GeSi$_5$N$_8$ (Pm, No. 6), -1.2% [001] uniaxial strain | PBEsol | distance from N to its farthest first-shell neighbor 1.833 Å | average strain perpendicular to the loading direction 0.341 %